Computed values

Task: estimate the LDA result for tetragonal Li₃Sb [#123].
Answer: mean density of states in a window of roughly ±0.2 eV centred on EF 0.466 states/eV per atom and average band velocity magnitude at EF 5.434 10⁵ m/s